Computed values

## ReTl2Br6 (Fm-3m)
r2SCAN+rVV10 results
electron effective mass: 1.30 m_e

## CsSr4B3O9 (Ama2)
r²SCAN results
electron effective mass: 1.10 m_e

## SnAl2GaSe6 (C2/c)
r2SCAN+rVV10 results
electron effective mass: 1.80 m_e

## YRb2F5 (Pnma)
r²SCAN results
electron effective mass: 0.53 m_e

## AuFrBr3 (I4/mmm)
r2SCAN+rVV10 results
electron effective mass: 0.21 m_e

## C15H16N2O3S (P-1)
r2SCAN+rVV10 results
electron effective mass: 26.00 m_e

## BaYCuS3 (Cmcm)
r²SCAN results
electron effective mass: 0.61 m_e

## SrTeSe2 (Cmc2_1)
r2SCAN+rVV10 results
electron effective mass: 0.47 m_e

## AgK2Rb3Br6 (C2/m)
r2SCAN+rVV10 results
electron effective mass: 0.40 m_e

## PaErN2Se (I4mm)
r²SCAN results
electron effective mass: 1.60 m_e

## MnZnF5 (C2/c)
r2SCAN+U results
electron effective mass: 2.80 m_e

## U2CsO6 (Imma)
r2SCAN+U results
electron effective mass: 32.00 m_e

## C20H14N4 (P-1)
r2SCAN+rVV10 results
electron effective mass: 4.90 m_e

## behierite (tantalum orthoborate)
r²SCAN results
electron effective mass: 4.70 m_e

## C18H26N4O12Zn (P-1)
r2SCAN+rVV10 results
electron effective mass: 11.00 m_e

## PuDy3Na4S8 (R-3m)
r²SCAN results
electron effective mass: 8.10 m_e

## C14H12MnN2O4S (P-1)
r2SCAN+rVV10 results
electron effective mass: 9.30 m_e

## IrCoV2Si2 (Pm)
r²SCAN results
electron effective mass: 0.44 m_e

## K3VO3Se (P21/m)
r²SCAN results
electron effective mass: 6.80 m_e

## C10H11NO3S (P-1)
r2SCAN+rVV10 results
electron effective mass: 3.70 m_e

## SnLaCsBr6 (P312)
r2SCAN+rVV10 results
electron effective mass: 29.00 m_e

## La2SrSe4 (Cmcm)
r2SCAN+rVV10 results
electron effective mass: 0.70 m_e

## V3CrMg2S8 (R-3m)
r²SCAN results
electron effective mass: 2.90 m_e

## SrFr2F4 (I4/mmm)
r²SCAN results
electron effective mass: 0.42 m_e

## AlSc2Na3Se6 (C2/m)
r²SCAN results
electron effective mass: 0.66 m_e

## AuLaSrTe3 (Cmcm)
r2SCAN+rVV10 results
electron effective mass: 0.73 m_e

## AgNO3 (R3m)
r²SCAN results
electron effective mass: 0.96 m_e

## HgTl3Na3Br8 (R-3m)
r2SCAN+rVV10 results
electron effective mass: 0.82 m_e

## AgLuS2 (I4_1/amd)
r²SCAN results
electron effective mass: 0.30 m_e

## Na5H7Se4O18 (P-1)
r²SCAN results
electron effective mass: 0.61 m_e

## Be2Ag2F7 (C2/m)
r²SCAN results
electron effective mass: 6.00 m_e

## Tl2IF5 (P-1)
r2SCAN+rVV10 results
electron effective mass: 0.78 m_e